Computed values

[HISS] Si2CSn (Fmm2, no. 42), (100) facet, film thickness 5.5 Å: electron affinity = 4.38 eV
[mBEEF] Al6AsSb5 (C2, no. 5), (100) facet, film thickness 19.3 Å: electron affinity = 4.31 eV
[sX-LDA] KSnH (Ama2, no. 40), (100) facet, film thickness 14.0 Å: electron affinity = 2.77 eV
[vdW-DF2] KPdH (Cmcm, no. 63), (100) facet, film thickness 5.4 Å: electron affinity = 2.57 eV
[PBEsol] Ga3AlP2Sb2 (R3m, no. 160), (11-20) facet, film thickness 8.2 Å: electron affinity = 4.11 eV
[r2SCAN] MnC2O6 (R-3, no. 148), two-dimensional structure, 4 monolayers: electron affinity = 5.72 eV
[PBEsol] SrAl2Te4 (I422, no. 97), (100) facet, film thickness 8.2 Å: electron affinity = 3.57 eV
[r2SCAN] Sc2Zr2O7 (C2/m, no. 12), (010) facet, film thickness 4.4 Å: electron affinity = 2.35 eV
[r2SCAN] Ba2AuN (R3m, no. 160), (11-20) facet, film thickness 4.0 Å: electron affinity = 1.49 eV
[PBEsol] InP, (110) film, about 10 Å thick: electron affinity = 4.19 eV
[HSEsol] BaScCuSe3 (P2_1/m, no. 11), (010) facet, film thickness 8.0 Å: electron affinity = 2.82 eV
[revTPSS] SbSe2 (C2/m, no. 12), two-dimensional structure, 2 monolayers: electron affinity = 4.07 eV
[r2SCAN] In4N3As (P3m1, no. 156), (11-20) facet, film thickness 7.3 Å: electron affinity = 4.63 eV
[HSE06] ScTlGeCl6, (11-20)-cut slab, slab thickness of about 10 Å, surface indexed in the ordered cell: electron affinity = 3.02 eV
[HSE06] ScInSe2 (R3m, no. 160), (11-20) facet, film thickness 3.8 Å: electron affinity = 3.24 eV
[HSE06] Cs2CaClI3 (Immm), (010) surface, 12.1 Å film: electron affinity = 1.44 eV